Calculated properties

- Ba4Au2In in No. 65, 197Au Mössbauer spectrum: r2SCAN meta-GGA quadrupole splitting (Au) 0.43 mm/s, field gradient Vzz (Au) 3.71 ×10²¹ V/m², field gradient's asymmetry (Au) 0.75
- Ba2ZrTiO6 in Fm-3m, Al on Zr's site, in the growth that favours it most: r²SCAN with HSE06 band edges formation energy with Fermi level in mid gap 0.79 eV
- Ca2Rh3PtSn4 in No. 115: r2SCAN meta-GGA field gradient Vzz (Pt) 7.69 ×10²¹ V/m², field gradient's asymmetry (Pt) 0.00
- La3ZnAlS7 in P63: GW (G0W0@r²SCAN) calculated band gap 3.71 eV